Simulation summary

Crystal & Symmetry & Functional & Photon energy at which the direct absorption coefficient reaches 1 μm⁻¹ [eV] & Theoretical absorption onset relative to the band gap [eV] & Photon energy at which the direct absorption coefficient reaches 10 μm⁻¹ [eV] & Absorption coefficient at 589 nm from direct transitions [per μm] & Ideal solar cell efficiency for a 0.5 μm thick absorber with direct absorption only [%] \\
\hline
C$_{2}$H$_{6}$N$_{4}$O$_{4}$PRb & Fdd2 & r²SCAN+rVV10 shifted to the HSE06 gap & 7.03 & 0.00 & 7.04 & 0.00 & 0.0 \\
PdGa2Br4Cl4 & C2/m & r²SCAN+rVV10 shifted to the HSE06 gap & 2.94 & 0.05 & 3.83 & 0.00 & 3.2 \\